Simulation summary

PBEsol ΔSCF on r2SCAN+rVV10 geometries gives a surface Zr atom (bonded to 7 O, and to O of the adsorbate; 1.2 Å below the adsorbate-free surface's top heavy atom) beside intact adsorbed tricarbonyl(1,3-cyclohexadiene)ruthenium on hydroxylated m-ZrO₂(1̄11) slab with 4.5 bridge-bonded OH per nm² of surface (surface coverage 0.75 nm⁻²) (remark: its lab check passed, but had no case like this; its calibration, in a metal, may not carry over; less sure for a transition metal in a compound) a Zr 3d5/2 core ionization energy (relative to the vacuum level of the surface with no adsorbate, calibrated using one experimental peak) of 186.26 eV.